Simulation summary

crystal & symmetry & system & functional & remark & result \\
\hline
LaGaOSe2 & Pca21 & Ge substituting for Ga, 1 in 8 & r2SCAN+D3(BJ) & - & total spin moment m$_{s}$ of the cell 1 μB; maximum spin magnetic moment on a single atom 0.172 μB \\
Sc4CP2 & Pbam & (100) surface, 12.9 Å film & hybrid DFT (HSE06) & - & calculated VBM–CBM gap 0.00 eV \\
Zr4Sn2CN & P-3m1 & (11-20) surface, 8.3 Å film & hybrid DFT (HSE06) & - & work function φ 3.42 eV \\
tetragonal InCu$_{2}$Lu$_{2}$ & P4/mbm & (100) surface plane, 10.9 Å thin film & r2SCAN+D3(BJ)-ATM & doubtful: it includes the strain energy of another functional's geometry & γ$_{surf}$ 1.67 J m⁻² \\
orthorhombic Sn$_{4}$Cu$_{6}$Pd$_{5}$Co & Fmmm & - & DFT (r2SCAN) & - & DOS near E$_{F}$ (about ±0.4 eV) 0.377 states/eV per atom; spin polarisation of the electronic states near the Fermi level -0.07 %; maximum spin magnetic moment on a single atom 1.770 μB \\
rhombohedral BeNa$_{2}$GeCl$_{6}$ & R3 & - & hybrid DFT (HSE06) & - & calculated VBM–CBM gap 5.28 eV \\
monoclinic ReTl$_{2}$Cl$_{2}$Br$_{4}$ & C2/m & (001) surface plane, 5.9 Å thin film & optB88-vdW & not the ground state & maximum spin magnetic moment on a single atom 2.241 μB \\
rhombohedral Zn$_{2}$Pt$_{3}$ & R$\bar{3}$m & (0001) surface plane, 10.6 Å thin film & DFT-LDA & - & work function φ 5.45 eV \\
Ta2MoWIr6Co6 & Imm2 & - & hybrid DFT (HSE06) & doubtful: it includes the strain energy of another functional's geometry & ΔH$_{f}$ -0.08 eV atom⁻¹ \\
monoclinic CdPbSe$_{2}$ & C2/m & aluminum dopant on a lead site (site 1 of 2), 1 out of 12 & r2SCAN+rVV10 & doubtful: it includes the strain energy of another functional's geometry & substitution energy E$_{sub}$ 0.50 eV \\
monoclinic Mo$_{2}$TiS$_{6}$ & Cm & vanadium dopant on a molybdenum site (site 2 of 2), 1 out of 6 & r2SCAN+D3(BJ) & - & DOS near E$_{F}$ (about ±0.4 eV) 0.347 states/eV per atom; spin polarisation of the electronic states near the Fermi level 5.75 %; total spin moment m$_{s}$ of the cell 1.11 μB; maximum spin magnetic moment on a single atom 0.791 μB \\
tetragonal Cu$_{3}$PdPt$_{2}$ & P4/mmm & - & DFT (r2SCAN) & - & lattice constant a 2.752 Å; c-axis lattice parameter 10.62 Å; density 14.19 g/cm3; average nearest-neighbour interatomic distance 2.628 Å; minimum atomic pair distance r$_{min}$ 2.624 Å \\
monoclinic WZn$_{2}$O$_{4}$ & C2/c & (001) surface plane, 10.8 Å thin film & HISS & doubtful: the cells may differ in a second way, such as a distortion that only some of them made, so their differences needn't come from the stated change & conduction band minimum below the vacuum level 2.93 eV \\
RbAlO2 & I-42d & (110) surface, 15.8 Å film & DFT-LDA & - & ionization potential 4.91 eV \\
tetragonal In$_{4}$Ag & I4/m & (100) surface plane, 10.3 Å thin film & DFT (r2SCAN) & doubtful & DOS near E$_{F}$ (about ±0.2 eV) 0.324 states/eV per atom \\
tetragonal Au$_{8}$AgCuBa$_{4}$Sb$_{6}$ & I$\bar{4}$2m & - & MS-B86bl & doubtful: it includes the strain energy of another functional's geometry & ΔH$_{f}$ -0.63 eV atom⁻¹ \\
Ta2RuPt & I4/mmm & Mo substituting for Ru, 1 in 8 & PET-OMat-S (machine-learned potential) & - & substitution energy E$_{sub}$ 1.01 eV \\
NiAs-type AlP & - & iron dopant on an aluminum site, 1 out of 18 & DFT (PBEsol) & - & DOS near E$_{F}$ (about ±0.4 eV) 0.271 states/eV per atom; spin polarisation of the electronic states near the Fermi level -16.27 %; total spin moment m$_{s}$ of the cell 0.797 μB; maximum spin magnetic moment on a single atom 0.671 μB \\
rhombohedral Sc$_{2}$SbTe & R$\bar{3}$m & - & DFT (r2SCAN) & - & lattice constant a 4.157 Å; c-axis lattice parameter 20.49 Å \\
tetragonal AgBO$_{2}$ & I$\bar{4}$2d & - & hybrid DFT (HSE06) & - & calculated largest energy gap near the Fermi level 2.882 eV; calculated electronic gap between occupied and empty levels 2.882 eV \\
In5Al2As7 & I-4m2 & neutral As-on-In antisite (site 1 of 3), 28-atom cell, from the pure elements & optB86b-vdW & doubtful: it includes the strain energy of another functional's geometry & defect formation enthalpy ΔH$_{f}$ 1.57 eV \\
monoclinic Ge$_{7}$C & Pm & aluminum dopant on a germanium site (site 3 of 7), 1 out of 28 & DFT (PBEsol) & - & DOS near E$_{F}$ (about ±0.4 eV) 0.144 states/eV per atom \\
W4MoS7Se3 & Cm & neutral W vacancy (site 2 of 4), 30-atom cell, from the pure elements & rVV10 & - & defect formation enthalpy ΔH$_{f}$ 4.76 eV \\
rhombohedral TcNa$_{2}$I$_{6}$ & R$\bar{3}$ & 2D sheet, 1L nanosheet & r2SCAN+rVV10 & - & average nearest-neighbour interatomic distance 2.813 Å; geometric thickness (center to center of the outermost atoms) 3.232 Å; lattice constant a 7.473 Å \\
trigonal Mo$_{5}$NbTaP$_{7}$ & P3m1 & chlorine dopant on a phosphorus site (site 2 of 7), 1 out of 21 & PET-OMAD-S (machine-learned potential) & - & substitution energy E$_{sub}$ 2.18 eV \\
trigonal MoWTa$_{2}$Se$_{8}$ & P3m1 & phosphorus dopant on a selenium site (site 1 of 8), 1 out of 24 & r2SCAN+D3(BJ) & - & lattice constant a 3.374 Å; c-axis lattice parameter 25.88 Å; ⟨d$_{NN}$⟩ (dopant site, 3-fold coordination) 2.430 Å; change in average atomic volume -0.166 % \\
IrRh & R-3m & neutral Ir vacancy, 32-atom cell & DFT (PBEsol) & - & DOS near E$_{F}$ (about ±0.4 eV) 1.139 states/eV per atom \\
Zr8Cu & I4/mmm & - & DFT (r2SCAN) & - & lattice constant a 9.534 Å; c-axis lattice parameter 4.337 Å; density 6.684 g/cm3; average nearest-neighbour interatomic distance 3.101 Å; minimum atomic pair distance r$_{min}$ 3.094 Å \\
Rh2PdPtO4 & P2/m & - & hybrid DFT (HSE06) & doubtful: it includes the strain energy of another functional's geometry & mixing energy relative to RhPdO$_{2}$ and RhPtO$_{2}$ in the R$\bar{3}$m structure 0.723 meV per atom \\
trigonal Zn$_{2}$Ag$_{2}$SrBa & P$\bar{3}$m1 & - & MS1 & doubtful: it includes the strain energy of another functional's geometry & ΔH$_{f}$ -0.27 eV atom⁻¹ \\
trigonal Ga$_{5}$IrZr$_{3}$ & P31m & neutral vacancy on the zirconium sublattice, 27-atom supercell, elemental reference states & hybrid DFT (HSE06) & doubtful: it includes the strain energy of another functional's geometry & defect formation enthalpy ΔH$_{f}$ 2.67 eV \\
rhombohedral TiSrF$_{6}$ & R$\bar{3}$m & (11$\bar{2}$0) surface plane, 3.6 Å thin film & hybrid DFT (HSE06) & - & γ$_{surf}$ 0.17 J m⁻² \\